beta-B2O3 [Cmc21]; r²SCAN+U; density 3.10 g/cm³; vs experimental value: density 3.11 g/cm³ (B2O3-II)
AlBSe3 [Cc]; r²SCAN+rVV10; density 4.54 g/cm³; cohesive energy 4.16 eV/atom
NiAs-type TiSe; GGA-PBE; density 6.11 g/cm³; energy above competing phases 49 meV/atom; cohesive energy 5.05 eV/atom; states at Fermi level 0.70 per eV per atom
FePSe3 [R-3]; r²SCAN+rVV10; density 4.82 g/cm³; energy above competing phases -4 meV/atom; cohesive energy 3.57 eV/atom